compound & space group & case & theory & result \\
\hline
AlSiP & Cm & - & DD-RSH-CAM & calculated band gap 1.82 eV \\
In4SbSe3 & I4/mmm & neutral antimony on the selenium site (Sb_Se) (site 2 of 2), supercell of 32 atoms & r2SCAN & density of states within about 0.4 eV of the Fermi level 0.301 states/eV per atom \\